{"compound": "B substituting for Si at the (110) twin boundary in MnP-type NiSi", "system": "one solute atom per 0.68 nm²", "method": "r²SCAN", "remark": "not checked against measurements", "min E_seg vs. substitutional solute in bulk NiSi (E_seg < 0: segregation favored) [eV]": -0.39}